r2SCAN+rVV10 gives the zinc-blende InAs (1 1 0) surface (F-43m) a depth of the valence band maximum below the vacuum level in semilocal DFT of 5.07 eV and an E_vac − E_CBM (semilocal DFT) of 4.94 eV. Experiment gives the (110) surface of InAs (F-43m) an ionisation energy of 5.37 eV (single crystal, (110) face, 1x1 surface) and an electron affinity of 4.9 eV (single crystal, (110) face, photoelectric threshold minus gap).
r²SCAN gives the (111) surface of Nb3Al2N (P4132) a specific surface energy of 2.30 J/m².
r²SCAN gives ErYAl intermetallic (Pnma) a signed spin polarisation of the current (majority +, minority −) of 0.00 %, a ħω_p (minimum over directions) of 2.23 eV, a highest Drude plasma frequency along any direction of 2.73 eV, a resistivity × mean free path (ρλ) of 23.8 10⁻¹⁶ Ω m², a ρ_0λ along the optimal transport axis of 20.6 10⁻¹⁶ Ω m² and a (ρλ)_max (worst axis) of 30.3 10⁻¹⁶ Ω m².
r²SCAN predicts that C14 Laves phase BaMg2 has a mean formation energy of a set of vacancies of 1.01 eV.
r2SCAN+rVV10 predicts that Zr2CN (R-3m) has an E_form of -1.58 eV atom⁻¹.
r²SCAN predicts that Ga35VN36 (P3m1) has a bulk modulus of 196 GPa.
r2SCANh gives Ag8InGa7O16 (silver indium gallium oxide) (P1) a computed band gap with SOC of 1.32 eV, a density of 6.45 g/cm³ and an energy relative to the most stable decomposition products of 94 meV/atom.
r²SCAN gives a (0 1 0)-oriented surface of La2W3O12 (lanthanum tungsten oxide) (C2/c) a specific surface energy of 0.49 J/m².
r2SCANh predicts that Cu16MgCd7Sn8S32 (I-42m) has a density of 4.67 g/cm³ and an energy relative to the most stable decomposition products of -1 meV/atom.
r²SCAN predicts that FeAl3Si2 (Pbcn) has a magnetic moment of 0.00 μB/atom.
HSE predicts that Sr14Nb6O29 (strontium niobium oxide) (P1) has a mean atomic volume of 15.6 Å³ per atom.
r²SCAN predicts that a (1 3 0)-oriented surface of Sc4GaS2 (scandium gallium sulfide) (Cmcm) has a WF of 3.37 eV.
r²SCAN predicts that a (1 0 0)-oriented surface of Fe3Co4Al intermetallic (P4/mmm) has a COOH adsorption energy (r2SCAN) of -1.80 eV, a HCOO adsorption energy (r2SCAN) of -2.07 eV and a r2SCAN adsorption energy difference (COOH minus HCOO) of 0.275 eV.
r²SCAN predicts that Sr2Cu3 intermetallic (Cmce) (treated as non-magnetic) has an E_form of 0.02 eV atom⁻¹.
r²SCAN predicts that a (5 1 -1)-oriented surface of Ni5Cu6 intermetallic (C2/m) has a specific surface energy of 1.83 J/m².
r²SCAN predicts that a neutral vacant Sb site in Sr3Pd2Sb3 (strontium palladium antimonide) (Cmcm) has a ΔM_tot per vacancy of 0.00 μB.
HSE06+D3 gives MgAl2Te2S2 (R-3m) a magnetic moment of 0.00 μB/atom.
r²SCAN gives CaPtCd intermetallic (Pnma) a mean atomic volume of 22.1 Å³ per atom.
HSE gives Magnéli phase V7O13 a computed smallest direct gap of 0.45 eV.
r²SCAN predicts that the (113) surface of Mg7Ta16AsO48 (Fmmm) has a specific surface energy of 1.44 J/m².
r2SCAN+rVV10 predicts that AlSb2Te2Cl4 (P-1) has a mean atomic volume of 30.6 Å³ per atom.
r2SCAN+rVV10 predicts that Th5PSe4 (I4/mmm) (face: (1 0 5)) has a Wulff-averaged surface energy of 0.88 J/m², a degree of flatness of the equilibrium particle shape of 1.05, an equilibrium crystal shape (ECS) elongation of 1, a nanoparticle formation energy (size 5 nm) of -1.541 eV atom⁻¹ and a proportion of the equilibrium crystal habit covered by {105} faces of 0.0 %.
r²SCAN predicts that the La3CuSiSe7 (10-10) surface (P6_3) has a specific surface energy of 0.57 J/m².
r2SCAN+U gives a neutral vacant vanadium site in Ti2VO5 (titanium vanadium oxide) (C2/c) a ΔM_tot per vacancy of 3 μB.